Task: estimate the DD-r²SCAN result for Cu incorporated on the Zr sublattice in monoclinic O<sub>2</sub>Zr (space group No. 14) (net spin 1 μB at charge 0 and 0 μB at charge -1) (remark: the spin is unsure).
Answer: mass-weighted displacement ΔQ between the charge states (0/-1) 2.80 amu^½ Å and largest displacement of an atom between the charge states (0/-1) 0.18 Å

Q: What does r²SCAN with a full core hole give for an O atom (neighbours Zn at 1.94 Å (which has 4 O), Zn at 1.97 Å (4 O), Zn at 2.07 Å (4 O), In at 2.14 Å (6 O)) in amorphous In-Zn mixed oxide with a molar In-to-Zn ratio of 1:2 (defect-free, quenched sample 2, 1 eV broadening, energy scale calibrated to ZnO's measured peak) (remark: not checked against measurements; a learned potential made the glass)?
A: The peak cross-section of the O K-edge absorption (1st of 4 peaks) is 1.25 Mb, the peak cross-section of the O K-edge absorption (2nd of 4 peaks) is 1.08 Mb, the peak cross-section of the O K-edge absorption (3rd of 4 peaks) is 0.90 Mb and the peak cross-section of the O K-edge absorption (4th of 4 peaks) is 0.45 Mb.

Task: estimate the r²SCAN+rVV10 result for the band of the antisymmetric Al-N stretch of NH bonded to three Al (2 modes per cell) at the reacting site after the step N-H* + N-Hf(NH2)3* → (N)2Hf(NH2)2* + NH3 (earlier: HfCl4 binds at N-H and loses Cl as HCl, then NH3 replaces the grafted group's Cl with NH2, releasing HCl (three times)) on (10-10) face of AlN whose topmost Al atoms each carry one NH<sub>2</sub> and whose topmost N atoms each carry one H (0.9 nm² cell) (remark: the product may have lower forms).
Answer: mean length of the stretching bonds 1.884 Å and Cartesian force constant between the bond's two atoms (along the bond) 9.8 eV/Å²

Q: What does DFT-PBEsol give for a B interstitial in zincblende SZn (in the lowest form on its migration path) (remark: a rival form or path lies close; not checked against measurements)?
A: The lowest principal value of the elastic dipole (positive if it expands the crystal) (charge -1, Fermi level at the valence band top) is 6.4 eV, the middle principal value of the elastic dipole (positive if it expands the crystal) (charge -1, Fermi level at the valence band top) is 7.2 eV and the highest principal value of the elastic dipole (positive if it expands the crystal) (charge -1, Fermi level at the valence band top) is 9.9 eV.